DFT results

orthorhombic ordered Sn₀.₅Ge₀.₅Te₂ [Cmc2₁, orthorhombic], +1.5% biaxial strain in the (010) plane by LDA (VWN) -> DOS within ~0.4 eV of EF 0.467 states/eV per atom
trigonal ordered SnReS₃.₅Se₀.₅ [P3m1, trigonal], +2% biaxial strain in the (0001) plane, other dimensions held by vdW-DF-C09 -> DOS within ~0.4 eV of EF 0.323 states/eV per atom